Calculated properties

Compound, Case, Theory, Remark, Minimum O–Hf bond length [Å], Maximum bond distance r_max(O–Hf) [Å]
clean surface of HfO2 in the amorphous phase, surface O atom (bonded to 2 Hf; 0.5 Å below the surface's top heavy atom; one of 2 alike), r2SCAN+rVV10, "one small patch, and a learned potential made the glass", 1.97, 2.01